First-principles data

Within PBEsol, InSb in F-43m, cubic ((111)[-1-12] shear loading, all other σ_ij = 0) (remark: not checked against measurements) is found to have an engineering shear strain at peak shear stress of 26.7 %.